Simulation summary

rev-vdW-DF2//r²SCAN+rVV10 run on a-HfO2 slab with 6.7 surface OH per nm², full inhibitor layer of butylamine (bound by BuNH2 + OH* → C4H10N* + H2O), 1.19 nm² surface unit cell, packing density 4.2 molecules/nm² (remark: r2SCAN+rVV10 missed its lab check on layers' densities and losses; one patch of a glass that a learned potential made; the full layer is unfavourable at 200 °C and 100 Pa) finished: mean per-molecule reaction energy (ΔE) = 0.39 eV, ΔE_r of re-attaching the weakest-held molecule = 0.41 eV
harmonic transition-state theory on optB88-vdW//rev-vdW-DF2 run on the reaction BHOC(CH3)(CHC(CH3)(O))* → acac* + BH* on Rh(111), acac: acetylacetonate (remark: the same calculation in rev-vdW-DF2 missed its lab check on barriers) finished: log₁₀ of the forward rate constant k_f (s⁻¹) at 200 °C = 0.8, log₁₀ of the forward rate constant k_f (s⁻¹) at 300 °C = 3.0, log₁₀ of the forward rate constant k_f (s⁻¹) at 400 °C = 4.6, base-10 logarithm of the per-site reverse rate constant in s⁻¹ at 300 °C and unit coverages = 7.4
r²SCAN + T-matrix and Boltzmann transport run on zinc-blende GeSi [F-43m], Ga on Si's site, ordered model, charge -1, no free-carrier scattering, 1e20 defects/cm³, 300 K, relaxation-time approximation (remark: this method missed its lab check on dopants that give free carriers; the real, disordered material conducts heat much less well) finished: frequency up to which the spectral thermal conductivity integrates to 50% of κ_lat = 1.7 THz, MFP below which phonons contribute 50% of the lattice thermal conductivity = 910 nm
HSE06 on r²SCAN geometries run on amorphous InGaZnO4 cooled from the melt at 3 K/ps, In atom (bonded to 6 O at 2.07 to 2.25 Å), defect-free quenched configuration #2 (remark: such values missed their lab check, which had only other elements; a learned potential made the glass) finished: QCC C_Q for In-115 = -146 MHz
rev-vdW-DF2 run on adsorbed SiH3I on the silicon-terminated (210) surface of TiSi (indexed with b < c < a) finished: ΔZPVE on adsorption = 0 eV, net adsorbate charge (Bader partitioning of the electron density) = -0.68 e, ΔWF on adsorption, 0.97 nm² per adsorbate = 0.16 eV, upper end of the adsorbate's harmonic vibrational spectrum = 2147 1/cm
DFT-r2SCAN run on α-Al2O3 [R-3c], In on Al's site, charge -2, In relaxed off the site finished: In off-centering distance d_off = 0.55 angstrom
r²SCAN+rVV10 run on Co (0001), bare, bis(cyclopentadienyl)cobalt adsorbed on a full inhibitor layer of acetylacetone (enol) (bound by Hacac → C5H7O2* + ½ H2; 2.7 per nm²), slab cell with a surface area of 1.47 nm² finished: closest H···H contact between the adsorbed molecule and the inhibitor layer = 2.27 angstrom, height of the precursor's Co relative to the undisturbed layer's topmost non-H atom = 3.2 angstrom, Bader net charge of the adsorbate = 0.11 e
r²SCAN+rVV10 run on polar o-phase (Pca21) ZrO2 (101) film with 8 layers of metal ions and vacuum on both sides, polar axis ∥ c, double-sided HCl adsorption at 3 per 37 Å² per face (remark: not checked against measurements; it may have no barrier to the lower form; only metastable) finished: mean M–(μ_1-H2O) distance on the P+ side = 2.19 angstrom, avg. Bader partial charge of H2O (bound to 1 cation, positive polar surface) = 0.04 e